Calculated properties

We ran PBEsol ΔSCF on r²SCAN+rVV10 geometries on a Cl atom (in Cl4Ta; bonded to Ta) of the adsorbed product of the step TaCl5 → TaCl4* + Cl* on pristine iridium (111) substrate (coverage 0.98 × 10¹⁴ cm⁻²) (remark: not checked against measurements; the product may have lower forms) and found that its ΔE_B(Cl 2p3/2) + Φ(adsorbate-free surface), relative to the average over 5 Cl bonded to Ta in gaseous TaCl5 is -1.82 eV.
We ran transition-state theory on RPBE on an isolated W adatom on Cu(111) whose top layer contains Ru at a fraction of 1/4 (remark: not checked against measurements; the adatom is metastable, as it's lower once it enters or rearranges the surface; the slab's magnetism may be an artefact; the added element's arrangement is assumed; the prefactor is assumed, and may be tenfold off) and found that its exchange frequency per pathway with a surface atom at 25 °C is 0.068 s⁻¹, its exchange frequency per pathway with a surface atom at 100 °C is 54 s⁻¹, its exchange frequency per pathway with a surface atom at 250 °C is 120000 s⁻¹ and its exchange frequency per pathway with a surface atom at 400 °C is 9.2e+06 s⁻¹.
We ran HSE06 on r²SCAN geometries on aluminum on the indium sublattice at the P-core 30° Shockley partial dislocation in cubic InP (indium phosphide) (space group F-43m) (Burgers vector 1/6⟨112⟩, line along ⟨110⟩, glide plane (111), core structure: glide set, with its core atoms paired along the line, one defect per 16.7 Å of line) (remark: the same calculation in r2SCAN missed its lab check in Si) and found that its binding energy to the dislocation in charge state 0 (positive = attractive) is 0.15 eV.
We ran r2SCAN on Ta diffusion along the coincidence-site-lattice interface between Cu(111) and β-Si3N4(0001) (coincidence-site match of 9:1 surface cells, θ = 0°, Si3N4 strain -0.3%, -0.3%) (remark: this method missed its lab check; an idealized interface) and found that its segregation energy, E_seg, with respect to the most stable bulk site in Cu (negative for attraction) is -0.67 eV.
When a nearest-neighbor Ca_Al–Si_Al pair in α-aluminum oxide (net charge +2, spin quantum number 1, approx. C1 local symmetry) is calculated with r²SCAN on HSE06 geometries, the N↑ − N↓ summed over all Al atoms is -0.03 electrons, the N↑ − N↓ summed over all Ca atoms is 0.03 electrons, the N↑ − N↓ summed over all O atoms is 2.00 electrons and the N↑ − N↓ summed over all Si atoms is 0.00 electrons.
We ran binary-encounter-Bethe (BEB) theory on G0W0 levels//ωB97X-D3(BJ) on gaseous SiF4(NHMe2) (name: (dimethylamine)tetrafluorosilicon) (remark: not checked against measurements) and found that its total electron-impact ionization cross section Q_ion(15 eV) is 0.263 Å², its total electron-impact ionization cross section Q_ion(20 eV) is 2.56 Å², its total electron-impact ionization cross section Q_ion(30 eV) is 7.29 Å², its total electron-impact ionization cross section Q_ion(50 eV) is 12.2 Å², its total electron-impact ionization cross section Q_ion(70 eV) is 14.0 Å² and its total electron-impact ionization cross section Q_ion(100 eV) is 14.6 Å².
We ran LAK on r²SCAN geometries on the F-43m BP host with carbon incorporated at 1.56% of the phosphorus lattice positions (6.7×10²⁰ cm⁻³) (periodic charge-neutral doping, pristine r2SCAN lattice constants, SOC not included) (remark: not checked against measurements) and found that its E_V − E_F is 0.228 eV and its energy difference between the conduction band edge and the Fermi level (E_c − E_F) is 1.980 eV.
When the oxidation of the Si-H bond of SiH3-H by H2O2 in aqueous HCl (3 extra waters included explicitly, relative to the preassociated etchant at 1 M, single-step oxidation path) is calculated with r²SCAN-D4/SMD//B3LYP-D4 (remark: this method missed its lab check), the ΔG(separated reactants → reactant complex) at 25 °C is 27.8 kJ/mol, the Gibbs free energy of activation from the separated reactants, Si–O and H–O forming, Si–H and O–O breaking, H transferred, T = 25 °C is 108.2 kJ/mol and the Gibbs energy ΔG of the post-reactive complex relative to the reactants at infinite separation (25 °C) is -410.2 kJ/mol.